First-principles data

formula; case; theory; remark; result
a parallel bilayer of MoSi2N4 midway between AbBcBbA BcCaCcB and AbBcBbA CaAbAaC stacking; at -4% biaxial strain, sites lettered from the bottom, anions in capitals; r2SCAN+rVV10; not checked against measurements; "energy relative to AbBcBbA BcCaCcB stacking 9.23 meV per unit cell; spacing of the atomic planes bounding the van der Waals gap 3.050 Å"
a bilayer of WSiGeN4 (N-Si-N-W-N-Ge-N from the bottom) with its upper layer shifted 7/12 of the cell's long diagonal from AbBcBbA AbBcBbA stacking; sites lettered from the bottom, anions in capitals, AbBcBbA BcCaCcB is at 1/3; r2SCAN+rVV10; not checked against measurements; "energy relative to AbBcBbA BcCaCcB stacking 4.26 meV per unit cell; spacing of the atomic planes bounding the van der Waals gap 2.949 Å; electrostatic potential of the top vacuum region relative to the bottom one -1104.3 mV"